Calculated properties

NiP (Pbca), (010)-oriented surface, thickness t = 3.4 Å
functional: DFT (PBEsol)
average nearest-neighbor distance: 2.170 Å
film thickness (nucleus to nucleus): 1.855 Å
smallest interatomic separation: 2.170 Å

MgScGaO4 (R3m), (11-20)-oriented surface, thickness t = 6.6 Å
functional: DFT (PBEsol)
average nearest-neighbor distance: 1.924 Å
film thickness (nucleus to nucleus): 5.292 Å
smallest interatomic separation: 1.850 Å

ordered Ta0.5Nb0.5P (Imm2), (100)-oriented surface, thickness t = 6.6 Å
functional: DFT (PBE)
average nearest-neighbor distance: 2.482 Å
film thickness (nucleus to nucleus): 5.086 Å
smallest interatomic separation: 2.459 Å

Ga3Al2PSb4 (Imm2), (100) surface, 8.5 Å film
functional: DFT (PBEsol)
average nearest-neighbor distance: 2.559 Å
film thickness (nucleus to nucleus): 7.649 Å
smallest interatomic separation: 2.339 Å

AgCuAs2S2 (Pmn2_1), (100)-oriented surface, thickness t = 7.6 Å
functional: DFT (PBEsol)
average nearest-neighbor distance: 2.279 Å
film thickness (nucleus to nucleus): 5.952 Å
smallest interatomic separation: 2.196 Å

Mg2SSe (R-3m), (11-20) surface, 3.8 Å film
functional: DFT (PBEsol)
average nearest-neighbor distance: 2.429 Å
film thickness (nucleus to nucleus): 2.435 Å
smallest interatomic separation: 2.378 Å

Pt3Cu (Pmmm), (110)-oriented surface, thickness t = 4.5 Å
functional: DFT (PBE)
average nearest-neighbor distance: 2.719 Å
film thickness (nucleus to nucleus): 2.347 Å
smallest interatomic separation: 2.708 Å

Ti5C2N3 (C2/m), (100)-oriented surface, thickness t = 17.5 Å
functional: DFT (PBE)
average nearest-neighbor distance: 2.067 Å
film thickness (nucleus to nucleus): 16.36 Å
smallest interatomic separation: 1.916 Å

HfTiGeSi3 (C2), (100)-oriented surface, thickness t = 6.5 Å
functional: DFT (PBEsol)
average nearest-neighbor distance: 2.556 Å
film thickness (nucleus to nucleus): 4.592 Å
smallest interatomic separation: 2.509 Å

InGaAlAs3 (Imm2), (010)-oriented surface, thickness t = 8.2 Å
functional: DFT (PBEsol)
average nearest-neighbor distance: 2.476 Å
film thickness (nucleus to nucleus): 6.778 Å
smallest interatomic separation: 2.427 Å

LiBSe2 (P3m1), (11-20)-oriented surface, thickness t = 3.5 Å
functional: DFT (LDA)
average nearest-neighbor distance: 2.043 Å
film thickness (nucleus to nucleus): 2.539 Å
smallest interatomic separation: 1.893 Å

ScAlO3 (C2/m), (001)-oriented surface, thickness t = 5.8 Å
functional: DFT (PBE)
average nearest-neighbor distance: 1.816 Å
film thickness (nucleus to nucleus): 4.477 Å
smallest interatomic separation: 1.744 Å

CuInTe2 (C2/m), (010)-oriented surface, thickness t = 6.2 Å
functional: DFT (PBE)
average nearest-neighbor distance: 2.739 Å
film thickness (nucleus to nucleus): 5.025 Å
smallest interatomic separation: 2.620 Å

MnCo (P-6m2), (11-20)-oriented surface, thickness t = 8.5 Å
functional: DFT (PBEsol)
remark: doubtful
average nearest-neighbor distance: 2.333 Å
film thickness (nucleus to nucleus): 7.122 Å
smallest interatomic separation: 2.277 Å

WCu (Cmme), (110) surface, 10.2 Å film
functional: DFT (LDA)
average nearest-neighbor distance: 2.469 Å
film thickness (nucleus to nucleus): 8.593 Å
smallest interatomic separation: 2.421 Å

HfZr2CN2 (Imm2), (010)-oriented surface, thickness t = 9.2 Å
functional: DFT (PBE)
average nearest-neighbor distance: 2.210 Å
film thickness (nucleus to nucleus): 6.991 Å
smallest interatomic separation: 2.100 Å

SiTiN2 (R-3m), (11-20) surface, 5.6 Å film
functional: DFT (PBE)
average nearest-neighbor distance: 1.905 Å
film thickness (nucleus to nucleus): 4.239 Å
smallest interatomic separation: 1.816 Å

Mg4ZnO5 (C2/m), (100) surface, 17.2 Å film
functional: DFT (PBEsol)
average nearest-neighbor distance: 2.026 Å
film thickness (nucleus to nucleus): 16.25 Å
smallest interatomic separation: 1.868 Å

ZrTiNbN3 (Imm2), (010)-oriented surface, thickness t = 8.9 Å
functional: DFT (PBE)
average nearest-neighbor distance: 2.142 Å
film thickness (nucleus to nucleus): 6.839 Å
smallest interatomic separation: 2.084 Å

moganite (SiO2) (C2/c), (001) surface, 3.4 Å film
functional: DFT (PBEsol)
average nearest-neighbor distance: 1.677 Å
film thickness (nucleus to nucleus): 1.965 Å
smallest interatomic separation: 1.653 Å

L12 PdCu3 (Pm-3m), (111)-oriented surface, thickness t = 10.6 Å
functional: DFT (PBEsol)
average nearest-neighbor distance: 2.555 Å
film thickness (nucleus to nucleus): 8.469 Å
smallest interatomic separation: 2.532 Å

NbN, (11-20) film, thickness of about 7 Å, with substitution of the outermost Nb by Mo
functional: DFT (PBEsol)
average nearest-neighbor distance: 2.114 Å
thickness excluding van der Waals radii: 5.554 Å
dNN between a substituted site and the rest of the film: 2.013 Å

fcc Zr, (001)-oriented surface, thickness t = 8.9 Å
functional: DFT (r2SCAN)
average nearest-neighbor distance: 3.088 Å
film thickness (nucleus to nucleus): 6.606 Å
smallest interatomic separation: 3.088 Å

CoNi2Si6 (I4/mmm), (100)-oriented surface, thickness t = 7.6 Å
functional: DFT (PBE)
average nearest-neighbor distance: 2.324 Å
film thickness (nucleus to nucleus): 5.859 Å
smallest interatomic separation: 2.276 Å

WSiC2 (P3m1), (11-20) surface, 7.7 Å film
functional: DFT (PBEsol)
average nearest-neighbor distance: 1.889 Å
film thickness (nucleus to nucleus): 6.360 Å
smallest interatomic separation: 1.807 Å

Ga2PSb (P3m1), (11-20) surface, 8.3 Å film
functional: DFT (PBE)
average nearest-neighbor distance: 2.435 Å
film thickness (nucleus to nucleus): 7.254 Å
smallest interatomic separation: 2.331 Å

PdNiSi2 (Pmn2_1), (100)-oriented surface, thickness t = 6.8 Å
functional: DFT (PBE)
average nearest-neighbor distance: 2.304 Å
film thickness (nucleus to nucleus): 5.017 Å
smallest interatomic separation: 2.230 Å

ilmenite NaSbO3, (11-20)-oriented surface, thickness t = 10.7 Å
functional: DFT (r2SCAN)
average nearest-neighbor distance: 2.028 Å
film thickness (nucleus to nucleus): 10.31 Å
smallest interatomic separation: 1.853 Å

MgSnAs2, (11-20) film, thickness t ≈ 9 Å (ordered-cell indices), Bi substitution at the outermost As sites
functional: DFT (PBE)
average nearest-neighbor distance: 2.627 Å
thickness excluding van der Waals radii: 8.259 Å
dNN between a substituted site and the rest of the film: 2.790 Å

cassiterite (SnO2), (110)-oriented surface, thickness t = 6.8 Å
functional: DFT (PBEsol)
average nearest-neighbor distance: 2.014 Å
film thickness (nucleus to nucleus): 6.390 Å
smallest interatomic separation: 1.982 Å

CaSb2 (P21/m), (010) surface, 6.4 Å film
functional: DFT (PBE)
average nearest-neighbor distance: 3.091 Å
film thickness (nucleus to nucleus): 4.569 Å
smallest interatomic separation: 2.855 Å

ordered Ga0.8Al0.2P (I-4m2), (100)-oriented surface, thickness t = 7.7 Å
functional: DFT (PBEsol)
average nearest-neighbor distance: 2.331 Å
film thickness (nucleus to nucleus): 6.272 Å
smallest interatomic separation: 2.316 Å